Simulation summary

At the SCAN+rVV10 level, Ir4HgGa3 [P4/mmm] (on the lattice of Ir4ZnGa3) shows a density of states within about 0.2 eV of the Fermi energy of 0.181 states/eV per atom.
At the r2SCAN+rVV10 level, Sr3Ir [#182] shows a density of states within about 0.2 eV of the Fermi energy of 0.520 states/eV per atom.
At the PBEsol+SOC level, B2 NiMn (-1% axial strain in the [001] direction) shows a density of states within about 0.2 eV of the Fermi energy of 0.758 states/eV per atom, a largest local spin magnetic moment μ_spin of 3.418 μ_B and a largest magnitude of the atomic orbital moment μL of 0.046 μ_B.
At the TPSS level, L12 TiPd3 [#221] (remark: doubtful: the average over energy may be far from the value at the Fermi level itself, and can even change the other way) shows a density of states within about 0.2 eV of the Fermi energy of 0.563 states/eV per atom and a Fermi-surface average of vF of 2.085 10⁵ m/s.